First-principles data

[PET-OMat-S (machine-learned potential)] Cu7Ru [Fm-3m]: bulk modulus B_0 = 155 GPa
[PET-OMat-S (machine-learned potential)] TiWCo5Pt [Pmm2]: lowest ω_opt(Γ) (< 0 if imaginary) = 112.3 1/cm
[DFT-PBEsol] CeCuHf2N4 [Cmcm]: longest Hf bond length in the first coordination shell = 2.336 Å
[SG4] Ge4SeTe3 [Cm], (001) plane strained biaxially by -1.2%: E_strain = 1.971 meV atom⁻¹, direction-averaged in-plane stress σ_ip (positive for tension) = -1.011 GPa
[HSE12] MgTiAg4 [Cmmm], -0.75% uniaxial strain parallel to [100]: average volume per atom = 17 Å3/atom
[PBEsol+DMFT] Ba3MnBi2O9 [P-3m1]: largest screened d-shell local moment in the paramagnetic phase = 3.272 Bohr magnetons, largest instantaneous d-electron local moment = 3.462 Bohr magnetons
[DFT-HSE06] HfPd8 [I4/mmm], +2% uniaxial strain parallel to [001]: average volume per atom = 15 Å3/atom
[HSE06+D3] C5H8Te3 [C2/c], at 6 GPa: longest Te bond length in the first coordination shell = 2.142 Å, dilatation ΔV/V = -28.34 %
[MACE-MPA-0 (machine-learned potential)] Sn5C4O [Immm], (001) plane strained biaxially by -3%: average volume per atom = 13 Å3/atom
[DSH+SOC] MgWN2 [P63/mmc]: calculated E_gap = 1.7 eV
[DFT-r2SCAN] V4Co5Sb5 [I-4], +2% (100) biaxial strain, out-of-plane dimension fixed (remark: doubtful): orientationally averaged effective hole mass (harmonic average) = 2.223 mₑ
[MACE-MPA-0 (machine-learned potential)] MnCo3Pd [Imm2], -3.6% (010) biaxial strain, out-of-plane dimension fixed: E_strain = 26.80 meV atom⁻¹, direction-averaged in-plane stress σ_ip (positive for tension) = -10.89 GPa
[SOGGA11] C6H8Cl6Cu2N4 [P-1], (001) plane strained biaxially by -0.8% (remark: not the ground state): calculated E_gap = 0.3 eV
[DFT-r2SCAN] Y2CoNi4Sn3 [P-4m2] (remark: doubtful): magnetic moment = 0.2 μ_B/atom
[DFT (LDA)] MnAl2Ga [P63/mmc], UUDD spin arrangement (remark: doubtful: it includes the strain energy of another functional's geometry): energy relative to the ferromagnetically initialized state = 11.13 meV per Mn atom
[DFT-r2SCAN] CrRh2Pb [I4/mmm], (001) plane strained biaxially by -1%: average volume per atom = 16 Å3/atom
[DFT-r2SCAN] HfZr3Pb2As2 [P-3m1], P-3m1 ordering, 17% unlike pairs: density of states N(E) averaged over approximately E_F ± 0.4 eV = 0.661 states/eV per atom, energy relative to the ordered P3m1 structure = 0.091 meV atom⁻¹
[DFT-HSE06] InGa3Sb2As2 [P3m1], +1.2% uniaxial strain parallel to [1-100]: calculated E_gap = 0.0 eV
[PET-OMAD-S (machine-learned potential)] Mg5Sc3 [Cmmm]: E_form = 0.0 eV/atom
[DFT-HSE06] HfTiFe3As2 [R3m]: calculated smallest valence-to-conduction band gap at the same k-point = 1.742 eV, median optical transition energy = 3.974 eV
[HSEsol] Zn3CdSn4As6Sb2 [P1]: calculated E_gap = 0.3 eV
[DFT-PBEsol] Pt4CoNi [P4/nmm]: magnetic moment = 0.7 μ_B/atom
[DFT-PBEsol] BePbN2 [I-42d]: lowest ω_opt(Γ) (< 0 if imaginary) = 115.3 1/cm
[SCAN+rVV10] SmAuO2 [R-3m]: magnetic moment = 1.2 μ_B/atom